Q: What does ωB97M-V//ωB97X-D3(BJ) give for gaseous SnH2(OH)2 (name: dihydridodihydroxotin)?
A: The ΔE for cation relaxation from the neutral equilibrium structure is -0.94 eV.

Q: What does r2SCAN + Boltzmann transport give for N adatom on CsCl-type RuSi(110), one per surface cell (in-plane cell area 96 Å²) (remark: this method missed its lab check on pure metals; a wider cell would probably scatter more)?
A: The diffusivity of surface scattering, 1 - p (0 if perfectly specular) is 0.449, the ⟨Δρ·d⟩ per surface, average over current directions, thick film is 14.73 μΩ cm nm, the thickness-normalised excess resistivity Δρ·d for one surface of a thick film, current in the [001] direction is 10.00 μΩ cm nm, the thickness-normalised excess resistivity Δρ·d for one surface of a thick film, current in the [1-10] direction is 19.64 μΩ cm nm, the diffuse-scattering cross-section of a single defect is 16.8 Å² and the increase in ρt over the clean surface, normalized to 1 defect per nm² is 5.50 μΩ cm nm.